Simulation summary

HSE06 predicts that Sr$_3$Y$_2$Ge$_3$O$_{12}$ (Ia$\bar{3}$d) has a calculated minimum direct band gap of 5.06 eV, a calculated band gap in the presence of spin-orbit coupling of 5.06 eV, a ρ$_{calc}$ of 5.01 g/cm³ and an E$_{compound}$ − E$_{competing}$ phases of -38 meV/atom.

HSE06 gives LiMgScTeO$_6$ (R3) a calculated minimum direct band gap of 5.66 eV.